Calculated properties

K2Ga2As2O7 (R-3m) was studied in r²SCAN, where its highest vibration at Γ, without the longitudinal shift equals 977 cm⁻¹, its frequency of the strongest infrared line equals 643 cm⁻¹, its share of the strongest infrared line in the strength of all equals 60 %, its strength of the strongest infrared line equals 4032 km/mol per formula unit and its strength per volume of all the infrared lines equals 29.55 km/mol per Å³. Within r²SCAN, Li2IrTl (F-43m) is found to have a highest vibration at Γ, without the longitudinal shift of 361 cm⁻¹, a lowest optical vibration of 124 cm⁻¹ and a root-mean-square frequency of the vibrations of 233 cm⁻¹. Within r²SCAN, Rb3Co2H9 (R3m) is found to have a highest vibration at Γ, without the longitudinal shift of 1895 cm⁻¹, a frequency of the strongest infrared line of 1825 cm⁻¹, a share of the strongest infrared line in the strength of all of 25 %, a strength of the strongest infrared line of 1896 km/mol per formula unit and a strength per volume of all the infrared lines of 37.59 km/mol per Å³. Within r²SCAN+rVV10, PbFCl-type barium hydride bromide is found to have a highest vibration at Γ, without the longitudinal shift of 873 cm⁻¹, a frequency of the strongest infrared line of 730 cm⁻¹, a share of the strongest infrared line in the strength of all of 68 %, a strength of the strongest infrared line of 2383 km/mol per formula unit and a strength per volume of all the infrared lines of 46.81 km/mol per Å³. Na2(N3)(OCN) (R3m) was studied in r²SCAN, where its highest vibration at Γ, without the longitudinal shift equals 2320 cm⁻¹. Cs2SrH2F2 (I4/mmm) was studied in r²SCAN+rVV10, where its highest vibration at Γ, without the longitudinal shift equals 1210 cm⁻¹, its share of the strongest infrared line in the strength of all equals 35 %, its strength of the strongest infrared line equals 2158 km/mol per formula unit and its strength per volume of all the infrared lines equals 37.14 km/mol per Å³. Within r²SCAN+rVV10, tripotassium vanadate (I-42m) is found to have a highest vibration at Γ, without the longitudinal shift of 831 cm⁻¹, a scattering efficiency of the strongest Raman line between 120 and 400 cm⁻¹ of 52.5 10⁻⁹ per cm and steradian, a scattering efficiency of all the Raman lines between 120 and 400 cm⁻¹, longitudinal ones aside of 107.1 10⁻⁹ per cm and steradian and a share of the strongest Raman line between 120 and 400 cm⁻¹ in the spectrum's area of 24 %. Within r²SCAN, BaHfV2O8 (P-3m1) is found to have a highest vibration at Γ, without the longitudinal shift of 989 cm⁻¹, a scattering efficiency of the strongest Raman line between 700 and 1400 cm⁻¹ of 211.0 10⁻⁹ per cm and steradian, a scattering efficiency of all the Raman lines between 700 and 1400 cm⁻¹, longitudinal ones aside of 455.2 10⁻⁹ per cm and steradian and a share of the strongest Raman line between 700 and 1400 cm⁻¹ in the spectrum's area of 24 %. YInS3 (R-3) was studied in r²SCAN+rVV10, where its highest vibration at Γ, without the longitudinal shift equals 340 cm⁻¹, its scattering efficiency of the strongest Raman line above 50 cm⁻¹ equals 476.0 10⁻⁹ per cm and steradian, its scattering efficiency of all the Raman lines above 50 cm⁻¹, longitudinal ones aside equals 1911.3 10⁻⁹ per cm and steradian and its share of the strongest Raman line in the area of all above 50 cm⁻¹, longitudinal ones aside equals 25 %. Li2MgGeSe4 (I-4) was studied in r²SCAN, where its highest vibration at Γ, without the longitudinal shift equals 354 cm⁻¹, its strongest Raman line between 120 and 400 cm⁻¹ equals 206 cm⁻¹, its scattering efficiency of the strongest Raman line between 120 and 400 cm⁻¹ equals 1237.4 10⁻⁹ per cm and steradian, its scattering efficiency of all the Raman lines between 120 and 400 cm⁻¹, longitudinal ones aside equals 1796.0 10⁻⁹ per cm and steradian and its share of the strongest Raman line between 120 and 400 cm⁻¹ in the spectrum's area equals 46 %. LiCaAlH6 (P312) was studied in r²SCAN, where its highest vibration at Γ, without the longitudinal shift equals 1675 cm⁻¹, its frequency of the strongest infrared line equals 961 cm⁻¹, its share of the strongest infrared line in the strength of all equals 23 %, its strength of the strongest infrared line equals 3658 km/mol per formula unit and its strength per volume of all the infrared lines equals 172.50 km/mol per Å³. YMgOsH6 (F-43m) was studied in r²SCAN, where its highest vibration at Γ, without the longitudinal shift equals 1844 cm⁻¹, its lowest optical vibration equals 131 cm⁻¹ and its frequency of H in step with its own copies equals 1066 cm⁻¹.